First-principles data

- inward diffusion of F at γ-TiAl(110) terminated by Al, indices of the four-atom cell, the most weakly bound atom of an adsorbed layer of 10.2 F atoms/nm² (7 per cell), with the others left on the surface, from its most stable site on the surface to that up to 2.15 Å deep: RPBE on rescaled rev-vdW-DF2 geometries (remark: not checked against measurements; a lower route may have been missed) zero-point-exclusive overall barrier height 2.56 eV
- bilayer of GaSe-type Ga2SSe (Se-Ga-Ga-S from the bottom) on PtSe2 with its upper layer shifted 1/6 of the cell's long diagonal from AbC CbbC stacking, letters read from the bottom, capitals for anions, all layers strained to one lattice, AbC AccA stacking at 1/3: r²SCAN+rVV10 (remark: not checked against measurements) energy relative to AbC AccA stacking 46.00 meV per unit cell, d<sub>int</sub> (distance between the layers' facing atomic planes) 3.605 Å, electrostatic potential offset between vacuum plateaus (top minus bottom) -112.5 mV